Calculated properties

Zr₂SnS₂Se₄ in No. 156, -2.4% [11-20] uniaxial strain by HSE06+D3(BJ) => V/N 22.8 A^3/atom